Calculated properties

germanium ditelluride (GeTe2) (P63mc, no. 186) by r2SCAN+rVV10 → cell volume per atom 27.2 A^3/atom
La2Pd2Se (P-3m1, no. 164) by r2SCAN → cell volume per atom 27.0 A^3/atom
NaLaTa2O7 (P4122) by r2SCAN → cell volume per atom 13.3 A^3/atom
CuNi4O5 (C2/m) by r2SCAN+U → cell volume per atom 9.2 A^3/atom
W3Te2Se4 (Cm) by r2SCAN+rVV10 → cell volume per atom 22.6 A^3/atom
CdSnO3 (Pnma) by r2SCAN → cell volume per atom 12.1 A^3/atom
NbMo3O11 (R3m, no. 160) by r2SCAN → cell volume per atom 15.5 A^3/atom
Mg3Si2Te6 (P-31c) by r2SCAN → cell volume per atom 29.3 A^3/atom